Compound & Method & Remark & Result \\
\hline
InAlN (In fraction 0.0625)/AlGaN (Al fraction 0.1875), strained to AlN (0001) & HSE06 + SOC & this method failed a lab check: barrier for holes & valence band lineup (In$_{0.0625}$Al$_{0.9375}$N measured from Al$_{0.1875}$Ga$_{0.8125}$N) -0.549 eV \\
β-AlGaO$_3$/β-(Al$_{0.125}$Ga$_{0.875}$)$_2$O$_3$, strained to β-Ga$_2$O$_3$ (010) & a dielectric-dependent hybrid + SOC & this method failed a lab check: barrier for holes & valence band lineup (β-AlGaO3 measured from β-(Al0.125Ga0.875)2O3) -0.052 eV \\
β-(Al$_{0.75}$Ga$_{0.25}$)$_2$O$_3$/β-Ga$_2$O$_3$, strained to β-Al$_{0.75}$Ga$_{1.25}$O$_3$ (001) & a dielectric-dependent hybrid + SOC & this method failed a lab check: barrier for holes & valence band lineup (β-(Al0.75Ga0.25)2O3 measured from β-Ga2O3) -0.269 eV \\
Hg$_{0.3125}$Zn$_{0.375}$Cd$_{0.3125}$S/germanium, strained to GaAs (110) & HSE06 + SOC & - & valence band lineup (Hg$_{0.3125}$Zn$_{0.375}$Cd$_{0.3125}$S measured from Ge) -1.590 eV; calculated E$_g$(Hg$_{0.3125}$Zn$_{0.375}$Cd$_{0.3125}$S) 1.771 eV; calculated E$_g$(Ge) 0.711 eV \\
lanthanum scandate/potassium niobate, strained to K$_{0.5}$Ag$_{0.5}$Ta$_{0.5}$Sb$_{0.5}$O$_3$ (001) & a dielectric-dependent hybrid + SOC & - & valence band lineup (LaScO$_3$ measured from KNbO$_3$) 0.049 eV; calculated E$_g$(LaScO$_3$) 6.211 eV; calculated E$_g$(KNbO$_3$) 2.941 eV \\
β-(Al0.75Ga0.25)2O3/β-(Al0.375Ga0.625)2O3, strained to β-(Al0.75Ga0.25)2O3 ($\bar{2}$01) & a dielectric-dependent hybrid + SOC & this method failed a lab check: barrier for holes & valence band lineup (β-(Al0.75Ga0.25)2O3 measured from β-(Al0.375Ga0.625)2O3) -0.248 eV \\
AgTa$_{0.75}$Nb$_{0.25}$O$_3$/Sr$_{0.5}$Ca$_{0.5}$Hf$_{0.25}$Sn$_{0.75}$O$_3$, strained to SrTiO$_3$ (001) & a dielectric-dependent hybrid + SOC & - & valence band lineup (AgTa$_{0.75}$Nb$_{0.25}$O$_3$ measured from Sr$_{0.5}$Ca$_{0.5}$Hf$_{0.25}$Sn$_{0.75}$O$_3$) 1.374 eV; calculated E$_g$(AgTa$_{0.75}$Nb$_{0.25}$O$_3$) 2.912 eV; calculated E$_g$(Sr$_{0.5}$Ca$_{0.5}$Hf$_{0.25}$Sn$_{0.75}$O$_3$) 5.847 eV \\
InAlN (In fraction 0.125)/AlGaN (Al fraction 0.75), strained to AlN (0001) & HSE06 + SOC & this method failed a lab check: barrier for holes & valence band lineup (In$_{0.125}$Al$_{0.875}$N measured from Al$_{0.75}$Ga$_{0.25}$N) 0.213 eV \\
LaAl$_{0.25}$In$_{0.75}$O$_3$/yttrium indium oxide, strained to Ba$_{0.5}$Sr$_{0.5}$TiO$_3$ (001) & a dielectric-dependent hybrid + SOC & - & valence band lineup (LaAl$_{0.25}$In$_{0.75}$O$_3$ measured from YInO$_3$) 0.146 eV; calculated E$_g$(LaAl$_{0.25}$In$_{0.75}$O$_3$) 5.354 eV; calculated E$_g$(YInO$_3$) 4.871 eV \\
BaHf$_{0.75}$Sn$_{0.25}$O$_3$/lanthanum indate, strained to LaInO$_3$ (001) & a dielectric-dependent hybrid + SOC & - & valence band lineup (BaHf$_{0.75}$Sn$_{0.25}$O$_3$ measured from LaInO$_3$) -0.418 eV; calculated E$_g$(BaHf$_{0.75}$Sn$_{0.25}$O$_3$) 6.044 eV; calculated E$_g$(LaInO$_3$) 4.780 eV \\
barium titanate/Sr$_{0.5}$Ca$_{0.5}$ZrO$_3$, strained to Sr$_{0.5}$Pb$_{0.5}$Sn$_{0.25}$Ti$_{0.75}$O$_3$ (001) & a dielectric-dependent hybrid + SOC & - & valence band lineup (BaTiO$_3$ measured from Sr$_{0.5}$Ca$_{0.5}$ZrO$_3$) 0.894 eV; calculated E$_g$(BaTiO$_3$) 3.199 eV; calculated E$_g$(Sr$_{0.5}$Ca$_{0.5}$ZrO$_3$) 5.919 eV \\
Al0.125Ga0.875N/Al0.5Ga0.5N on GaN(0001) & HSE06 + SOC & this method failed a lab check: barrier for holes & valence band lineup (Al$_{0.125}$Ga$_{0.875}$N measured from Al$_{0.5}$Ga$_{0.5}$N) 0.228 eV \\
lanthanum scandate/lead metastannate, strained to LaScO$_3$ (001) & a dielectric-dependent hybrid + SOC & - & valence band lineup (LaScO$_3$ measured from PbSnO$_3$) -0.662 eV; calculated E$_g$(LaScO$_3$) 6.168 eV; calculated E$_g$(PbSnO$_3$) 3.004 eV \\
aluminum antimonide/HgZnTe (Hg fraction 0.1875), strained to AlSb (110) & HSE06 + SOC & - & valence band lineup (AlSb measured from Hg$_{0.1875}$Zn$_{0.8125}$Te) 0.211 eV; calculated E$_g$(AlSb) 1.543 eV; calculated E$_g$(Hg$_{0.1875}$Zn$_{0.8125}$Te) 1.444 eV \\
PbHf$_{0.25}$Ti$_{0.75}$O$_3$/KTa$_{0.75}$Nb$_{0.25}$O$_3$, strained to BaHf$_{0.5}$Ti$_{0.5}$O$_3$ (001) & a dielectric-dependent hybrid + SOC & - & valence band lineup (PbHf$_{0.25}$Ti$_{0.75}$O$_3$ measured from KTa$_{0.75}$Nb$_{0.25}$O$_3$) 0.818 eV; calculated E$_g$(PbHf$_{0.25}$Ti$_{0.75}$O$_3$) 2.460 eV; calculated E$_g$(KTa$_{0.75}$Nb$_{0.25}$O$_3$) 3.251 eV \\
PbTiO3/SrZr0.75Sn0.25O3 on KTaO3(001) & a dielectric-dependent hybrid + SOC & - & valence band lineup (PbTiO$_3$ measured from SrZr$_{0.75}$Sn$_{0.25}$O$_3$) 1.656 eV; calculated E$_g$(PbTiO$_3$) 2.368 eV; calculated E$_g$(SrZr$_{0.75}$Sn$_{0.25}$O$_3$) 6.425 eV \\